Calculated properties

Sr2BiSbO6 (R-3); SCAN+rVV10; energy of formation -2.29 eV per atom
ZnLaPt (P4/nmm, #129); MACE-MPA-0 (machine-learned potential); elastic constant C44 28.93 GPa; Poisson's ratio (Hill average) 0.386; longitudinal speed of sound in a polycrystal 3.146 km/s; transverse speed of sound in a polycrystal 1.354 km/s; elastic Debye temperature 162.5 K
Ca3MgO (Pm-3m, #221), cell parameters taken from Ba3MgO; PBEsol; density of states within about 0.2 eV of the Fermi level 0.594 states/eV per atom
Ba2SrPbS4 (P2/m, #10); PET-MAD-S 1.6 (machine-learned potential) (remark: without LO-TO splitting); top optical phonon 240 cm⁻¹